Calculated properties

| Compound | Symmetry | Case | Functional | Result |
|---|---|---|---|---|
| tetragonal ZrO2 (zirconia) | No. 137 | +3% strain along [110], no Poisson relaxation | DFT (LDA) | ΔE vs. the undeformed cell 14.68 meV atom⁻¹; uniaxial stress σ (positive in tension) 14.13 GPa |
| Ba4SeS3 | Pm-3m | - | PET-OMAD-S (machine-learned potential) | bulk elastic modulus 44 GPa |